PW6B95-D3(BJ)//ωB97X-D3(BJ) gives the gas-phase ligand exchange ReF6 + SiH2Cl2 → ReClF5 + SiH2ClF (remark: not checked against measurements; strong spin-orbit coupling is left out) a ΔH of reaction at 298 K of -40.2 kJ mol⁻¹.
PW6B95-D3(BJ)//ωB97X-D3(BJ) gives Cu(iPr-amd) + O → Cu(CH<sub>3</sub>CH(CH<sub>2</sub>)NC(CH<sub>3</sub>)NCH(CH<sub>3</sub>)CH<sub>3</sub>) + OH in the gas phase (iPr-amd: N,N'-diisopropylacetamidinate) (remark: the same calculation in ωB97M-V missed its lab check on transition metals' reaction enthalpies) a ΔH of reaction at 298 K of -41.2 kJ mol⁻¹.
ωB97M-V//ωB97X-D3(BJ) gives the gas-phase protolysis TaHCp2(OH)2 + H2O → TaCp2(OH)3 + H2 (remark: this method missed its lab check on transition metals' reaction enthalpies) a ΔH of reaction at 298 K of -51.7 kJ mol⁻¹, a free enthalpy of reaction Δ<sub>r</sub>G at 100 °C and 1 bar of -46.7 kJ mol⁻¹, a free enthalpy of reaction Δ<sub>r</sub>G at 200 °C and 1 bar of -45.9 kJ mol⁻¹, a free enthalpy of reaction Δ<sub>r</sub>G at 300 °C and 1 bar of -45.4 kJ mol⁻¹ and a free enthalpy of reaction Δ<sub>r</sub>G at 400 °C and 1 bar of -45.4 kJ mol⁻¹.
r2SCAN-D4//ωB97X-D3(BJ) gives the gas-phase formation of W(CH<sub>3</sub>)<sub>4</sub>Cl<sub>2</sub> and CH<sub>4</sub> from W(CH<sub>3</sub>)<sub>5</sub>Cl and HCl by protonolysis (remark: the same calculation in ωB97M-V missed its lab check on transition metals' reaction enthalpies) a ΔH of reaction at 298 K of -141.5 kJ mol⁻¹.